[PBE] Co-Pd-Ni compound CoPdNi (P3m1, no. 156), (11-20)-oriented surface, 3.9 Å slab: net moment = 1.0 μB/atom
[PBE+D3] ordered In0.5Ga0.5Se, 2D sheet, +2% in-plane biaxial strain: computed widest gap near the Fermi level = 1.332 eV, computed gap between filled and empty levels = 1.332 eV
[PBEsol] ordered Ge0.25Si0.75 (P-4m2, no. 115), neutral Vac_Ge defect, 64-atom supercell, Si-rich conditions: defect formation energy = 3.5 eV
[r²SCAN] GeSb2Te4 (R3m, no. 160) (remark: doubtful: it includes the strain energy of another functional's geometry): energy of formation = -0.1 eV/atom; vs experimental value: GeSb2Te4 (layered tetradymite-like, R-3m): formation enthalpy -79.14 kJ/mol (298 K, silver-saturated, extrapolated from 455-505 K, EMF of galvanic cells)
[SCAN] GaBP2 (P3m1, no. 156): computed band gap = 0.6 eV
[PBEsol] polar orthorhombic HfO2 (Pca2_1, no. 29), (0 1 0)-oriented surface, 15.1 Å slab (remark: doubtful: it includes the strain energy of another functional's geometry): surface energy = 1.9 J/m2
[PBEsol] BiSb3Te6, neutral Te vacancy (site 1 of 6) in a sheet, 20-atom cell (remark: doubtful): ionization energy = 4.8 eV
[PBEsol+D3(BJ)] InAl2Sb3 (indium aluminum antimonide) (Imm2, no. 44), (1 0 0)-oriented surface, 4.4 Å slab: computed smallest direct gap = 1.471 eV
[LDA+SOC] TaWSSe3 (Pm, no. 6), As_Se defect (site 5 of 6), with 16.7% arsenic: density of states within about 0.4 eV of the Fermi level = 0.398 states/eV per atom
[PET-MAD-S 1.6 (machine-learned potential)] In4Al3GaAs4Sb4 (R3m, no. 160): volume = 29 Å³/atom
[PBE] ScInGaAlN4 (Pm, no. 6): mean distance from In to its 4 nearest neighbours = 2.170 Å, mean distance from Sc to its 4 nearest neighbours = 2.096 Å
[PBE] KTaO3 (potassium tantalum oxide) (P4/mmm, no. 123), N_O defect (site 1 of 2), (001)-oriented, in-plane biaxial strain of -1%, 1 of 18 sites doped: net spin moment of the cell = 1 μB, largest spin moment on one atom = 0.448 μB
[LDA] wurtzite ZnS (P6_3mc, no. 186), (11-20)-oriented surface, 11.3 Å slab: ionization energy = 6.3 eV; vs experimental value: ZnS (phase not stated): ionisation energy 7.5 eV (photothreshold)
[LDA] ordered Sc2Se1.5Te1.5 (P2/m, no. 10), 2D sheet, 2 layers thick: ionization energy = 5.6 eV
[r2SCAN+rVV10] H2MnO2, neutral Vac_O defect in a sheet, calculated in a cell of 35 atoms (remark: not the ground state; doubtful): electron affinity = 1.4 eV
[SCAN] Mg2SnSe3 (magnesium tin selenide) (Immm, no. 71), Bi_Sn defect, substitution level 1/5 (remark: doubtful: it includes the strain energy of another functional's geometry): substitution energy = 1.4 eV
[LDA] δ3-MoN: density of states within about 0.4 eV of the Fermi level = 0.396 states/eV per atom
[PBE] In2AlP2As (P3m1): energy of formation = -0.3 eV/atom
[LDA] MoSiC2 (P6_3mc, no. 186), (11-20)-oriented surface, 4.7 Å slab: work function = 5.0 eV
[SevenNet-0 (machine-learned potential)] LaYSc2O6 (lanthanum yttrium scandium oxide) (Pmn2_1, no. 31): shear modulus (Hill average) = 71.08 GPa, Young's modulus (Hill average) = 184.5 GPa, highest zone-centre vibration of the computed cell = 623.8 cm⁻¹, energy of mixing from LaScO3 and YScO3 in the Pnma structure = 5.63 meV/atom, Poisson's ratio (Hill average) = 0.298, longitudinal speed of sound in a polycrystal = 6.860 km/s
[LDA] Cs2PbGeI6 (Pmc21) (remark: doubtful): hole mass (harmonic mean over directions) = 0.798 m_e
[MEAM (force field)] Mn-Ni compound MnNi4 (I4/mmm, no. 139) (remark: without LO-TO splitting): top optical phonon = 303 cm-1
[PBEsol] Fe-Rh-Co compound Fe2RhCo (P4/mmm, no. 123) (remark: without LO-TO splitting): top optical phonon = 273 cm-1
[PBEsol] TaMoSe4 (tantalum molybdenum selenide), 2D sheet (remark: doubtful): density of states within about 0.4 eV of the Fermi level = 0.519 states/eV per atom
[PBE] Li-Ag compound LiAg3 (P6_3/mmc, no. 194): density of states within about 0.4 eV of the Fermi level = 0.301 states/eV per atom
[LDA] In2GaAlAs4 (indium gallium aluminum arsenide) (R3m, no. 160): lattice constant a = 4.122 Å, lattice constant c = 40.40 Å
[LDA] Co-Ni-Cu compound CoNiCu2 (P4mm, no. 99), ε_biaxial = -3.6%, strain plane (001): lattice constant a = 2.359 Å, lattice constant c = 7.299 Å
[HSE06+D3(BJ)] PbZnO2 (lead zinc oxide) (P2_1/m, no. 11), (0 1 0)-oriented surface, 5.5 Å slab: computed smallest direct gap = 3.799 eV
[PBEsol] Ru-Rh-Ga compound RuRhGa2 (Fm-3m, no. 225), neutral Vac_Rh defect, calculated in a cell of 32 atoms: density of states within about 0.4 eV of the Fermi level = 0.373 states/eV per atom
[PBE] Zn-Pb compound ZnPb (Pm-3m, no. 221), neutral Zn_Pb defect, calculated in a cell of 32 atoms: mean outward shift of the defect site's first shell of neighbours = -0.422 Å, largest shift of a host atom = 0.936 Å
[rev-vdW-DF2] CdTeMoO6 (P-42_1m, no. 113), 2D sheet, 1 layer thick: cleavage energy = 0.5 J/m2
[PBEsol] Pb4SnSe4Te (Cm, no. 8), neutral Sn_Se defect (site 4 of 4), calculated in a cell of 30 atoms: mean outward shift of the defect site's first shell of neighbours = 0.017 Å, largest shift of a host atom = 0.059 Å